Computed values

Crystal & Space group & Functional & Remark & Result \\
\hline
CH8BN & Pnma & r2SCAN+rVV10 & - & electron DOS mass mde 1.2 m_0; effective density of states for electrons at T = 300 K 3.3e+19 cm⁻³; spacing of the two lowest CBs 0.00 eV; hole mass 2.7 m_0; valence-band density-of-states effective mass 5.5 m_0; valence-band effective DOS at 300 K 3.2e+20 cm⁻³ \\
Ba3 Co1 O9 Sb2 & P-3m1 & HSE06 & - & calculated band gap 1.46 eV \\
Li5YS4 & Immm & r²SCAN & - & average atomic basin volume of lithium from Bader analysis 3.8 Å^3; average atomic basin volume of yttrium from Bader analysis 14.0 Å^3; average atomic basin volume of sulfur from Bader analysis 37.9 Å^3 \\
Al2 Y1 Zn10 & Fmmm & r²SCAN & - & E_f -0.19 eV atom⁻¹ \\
Au1 Cu1 Ge2 Y2 & P3m1 & r²SCAN & - & distance between the nearest copper and germanium atoms 2.54 Å; distance between the nearest gold and germanium atoms 2.57 Å; distance between the nearest yttrium and germanium atoms 2.94 Å; distance between the nearest yttrium and gold atoms 2.98 Å \\
Na2 Sr2 Tl1 & I4/mmm & r²SCAN & - & V/N 39.5 A^3/atom \\
C1 S3 Y8 & R-3m & r2SCAN+rVV10 & metallic, and in good metals electrons carry most of the heat & Pugh ratio (K/G) 1.99; longitudinal wave speed cL 4.85 km s⁻¹; transverse elastic wave velocity vt 2.66 km s⁻¹; mean sound speed 2.97 km s⁻¹; Debye temperature θD 301 K; κL,min 0.66 W m⁻¹ K⁻¹ \\
Ca1 Ir1 Si1 Sr1 & R3m & r2SCAN+rVV10 & - & occupation n_5d per Ir atom 8.4; mean energy of the filled iridium 5d states measured from the Fermi level -2.89 eV; occupation n_3p per Si atom 3.2; mean energy of the filled silicon 3p states measured from the Fermi level -3.37 eV \\
Ni1 Rh1 Zn1 & P-3m1 & r²SCAN & - & DOS at the Fermi level 0.41 per eV per atom \\
In1 Y3 Zn8 & R3m & r²SCAN & - & wavelength of the dip in reflectivity 400 nm; reflectance R(λ_dip) 49 % \\
Na2MnNpCl8 & P2/m & r2SCAN+U+rVV10 shifted to the HSE06 gap & - & index of refraction at 589 nm along a principal axis tilted 34° from a 1.77; refractive index at 37° from [001] at a wavelength of 589 nm 1.83; n (E ∥ b, λ = 589 nm) 1.85 \\
Cs2LiPuCl6 & Fm-3m & r2SCAN+rVV10 & - & distance between the nearest lithium and chlorine atoms 2.56 Å; distance between the nearest plutonium and chlorine atoms 2.70 Å; distance between the nearest cesium and chlorine atoms 3.72 Å \\
Ce1 Cs2 O3 & Cmc21 & r2SCAN + SOC & - & hole-band spin splitting 14 meV; conduction-band spin splitting 10 meV \\
Fe4 Ge2 Zr3 & P-62m & r²SCAN & - & EFG Vzz (Zr) -0.80 ×10²¹ V/m²; electric field gradient asymmetry η at the zirconium nucleus 0.38; magnitude of the Zr quadrupole coupling constant 3.40 MHz; highest nuclear quadrupole resonance frequency of zirconium 0.993 MHz; EFG Vzz (Ge) -1.49 ×10²¹ V/m²; electric field gradient asymmetry η at the germanium nucleus 0.31 \\
Ce1 P2 Rb2 S7 & C2 & HSE06 & - & calculated direct band gap 3.31 eV \\
Ba2 Bi2 S1 Y2 & I4/mmm & r2SCAN+rVV10 & - & avg. Bader charge (Ba) 1.18 e; avg. Bader charge (Y) 1.59 e; avg. Bader charge (Bi) -1.89 e; avg. Bader charge (S) -1.76 e \\